RbGdMo2O8 [P-3m1] by r2SCAN meta-GGA -> μ0M 0.34 T
Rh-Pt compound RhPt2 [Immm, #71] by r2SCAN meta-GGA (remark: metallic, and in good metals electrons carry most of the heat) -> Pugh's ratio B/G 2.50, longitudinal sound velocity 4.54 km/s, shear sound velocity 2.32 km/s, Debye velocity 2.60 km/s, θ_Debye 314 K, glass limit of κ_lat 0.84 W/m·K
Cu2PtSn [Pmmn] by r2SCAN meta-GGA -> electronic density of states at the Fermi level N(EF) 0.36 per eV per atom
C14H14CuIN2O2 [Pc, #7] by HSE06 hybrid DFT -> calculated Eg 1.65 eV
tin telluride (Sn2Te3) [R-3m, #166] by HSE06 hybrid DFT -> calculated Eg 0.00 eV
Au3Zn7 [C2/m] by r2SCAN meta-GGA -> shear modulus μ 26.2 GPa, elastic modulus (E) 73.2 GPa, transverse contraction ratio 0.40, density 11.6 g/cm³, bulk modulus of elasticity 116 GPa, AU 0.94
Hf-Rh-Pd-Cu compound HfRhPdCu [Pmmm, #47] by r2SCAN meta-GGA -> main component Vzz of the EFG tensor at Hf 1.25 ×10²¹ V/m², Hf-site field-gradient asymmetry parameter 0.55, Hf NQCC (absolute value) 102 MHz, highest Hf NQR frequency 21.1 MHz, main component Vzz of the EFG tensor at Rh -11.6 ×10²¹ V/m², Rh-site field-gradient asymmetry parameter 0.23
sodium promethium actinium selenide (Na3Pm2AcSe6) [C2/m, #12] by r2SCAN+rVV10 shifted to the HSE06 gap -> zero-frequency electronic refractive index 2.35, high-frequency dielectric constant 5.52, refractive index n (λ = 589 nm) 2.51, birefringence Δn at long wavelengths 0.118, double refraction for 589 nm light 0.152, Abbe no. 11
Sr-Ca-Pd compound Sr3CaPd [C2/m, #12] by r2SCAN meta-GGA -> ε1 at 633 nm -8.1, imaginary part of the relative permittivity at 633 nm 5.7
Y-Hf-Pd compound YHf2Pd9 [P4/mmm, #123] by r2SCAN meta-GGA -> main component Vzz of the EFG tensor at Hf -1.12 ×10²¹ V/m², Hf-site field-gradient asymmetry parameter 0.00, Hf NQCC (absolute value) 91.3 MHz, highest Hf NQR frequency 19.6 MHz
Ag2 Br2 Cd1 Cl2 [Pmn21, #31] by r2SCAN+rVV10 -> distance to the convex hull 100 meV atom⁻¹, cohesive energy Ec 2.65 eV atom⁻¹, density 4.79 g/cm³
LaCoSn3 [I4mm] by r2SCAN meta-GGA -> volume-normalised absorption cross-section of a small spherical particle in water over 400–700 nm 13 μm²/μm³, volume-normalised absorption cross-section of a small spherical particle in water over 700–1350 nm 4.0 μm²/μm³